WVS2Se2 (P-6m2); MS-PBEl (remark: doubtful: it includes the strain energy of another functional's geometry); formation energy from the elements -0.69 eV/atom
orthorhombic Mg$_{3}$Sr$_{3}$Ca$_{5}$Ba (Cmm2, #35); PBEsol; formation energy from the elements -0.02 eV/atom
tetragonal ZnHgSe$_{2}$ (I-42d, #122); WC (remark: doubtful: it includes the strain energy of another functional's geometry); formation energy from the elements -0.44 eV/atom
tetragonal Cr$_{3}$V$_{2}$ (I4/mmm, #139); r²SCAN+rVV10; formation energy from the elements 0.05 eV/atom
monoclinic Hg$_{5}$MgSSe$_{5}$ (Cm, #8); r2SCAN; formation energy from the elements -0.39 eV/atom
AgYAl (P63/mmc); OFR2; formation energy from the elements -0.43 eV/atom
tetragonal ScYSb (P4/nmm, #129); vdW-DF-cx; formation energy from the elements -0.94 eV/atom
WTaPd4 (P4/mmm); HSE06 (remark: doubtful: it includes the strain energy of another functional's geometry); formation energy from the elements -0.22 eV/atom
rhombohedral Ga$_{4}$Pt$_{2}$Sc (R-3m, #166); PBEsol; formation energy from the elements -0.77 eV/atom
orthorhombic NbNS (Immm, #71); r2SCAN; formation energy from the elements -0.81 eV/atom
tetragonal CdMg$_{6}$O$_{7}$ (I4/mmm, #139); SevenNet-0 (machine-learned potential); formation energy from the elements -2.43 eV/atom
PdCo3Si4 (R3); PBEsol; formation energy from the elements -0.61 eV/atom
orthorhombic Sn$_{4}$S$_{3}$Se (Pmmm, #47); PET-OMat-S (machine-learned potential); formation energy from the elements -0.42 eV/atom
trigonal WSnS$_{3}$Se (P3m1, #156); rev-vdW-DF2; formation energy from the elements -0.39 eV/atom
AgRh2Si (P4/mmm); HSE06 (remark: doubtful: it includes the strain energy of another functional's geometry); formation energy from the elements -0.61 eV/atom
cubic AgNa$_{3}$Br$_{3}$I (Pm-3m, #221); vdW-DF-cx; formation energy from the elements -1.47 eV/atom
Ge2SSeTe2 (Imm2); N12; formation energy from the elements 0.07 eV/atom
hexagonal Ba$_{3}$As$_{2}$Sb (P-62m, #189); PBEsol; formation energy from the elements -1.03 eV/atom
TiMo2 (Cmcm); HSE06 (remark: doubtful: it includes the strain energy of another functional's geometry); formation energy from the elements -0.09 eV/atom
cubic LiNaSe (F-43m, #216); PET-OMat-S (machine-learned potential); formation energy from the elements -1.11 eV/atom
CsRb3Se2 (P-4m2); PBEsol; formation energy from the elements -1.06 eV/atom
orthorhombic Sn$_{4}$SrSe$_{2}$S$_{3}$ (Immm, #71); r²SCAN+rVV10+SOC; formation energy from the elements -0.83 eV/atom
tetragonal ZnCu$_{2}$Hf (P4/mmm, #123); PBEsol; formation energy from the elements 0.00 eV/atom
Hg3CdSe2Te2 (R3m); r2SCAN; formation energy from the elements -0.33 eV/atom
A15 V$_{3}$As; RPA@r²SCAN; formation energy from the elements -0.50 eV/atom
triclinic Pb$_{5}$SnO$_{8}$ (P-1, #2); r2SCAN (remark: doubtful: it includes the strain energy of another functional's geometry); formation energy from the elements -1.31 eV/atom
trigonal Al$_{3}$Ru$_{2}$ (P-3m1, #164); MACE-MPA-0 (machine-learned potential); formation energy from the elements -0.44 eV/atom
monoclinic Cu$_{2}$BaSiSe$_{2}$Te$_{2}$ (C2, #5); HSE06; formation energy from the elements -0.77 eV/atom
YCu5Te (P4/mmm); PBEsol; formation energy from the elements 0.14 eV/atom
monoclinic Ga$_{2}$In$_{2}$STe$_{3}$ (Pm, #6); r²SCAN+rVV10 (remark: doubtful: it includes the strain energy of another functional's geometry); formation energy from the elements -0.46 eV/atom
AgScS2 (P-4m2); BEEF-vdW; formation energy from the elements -1.19 eV/atom
Ga3AlSbAs3 (Pmm2); LDA; formation energy from the elements -0.27 eV/atom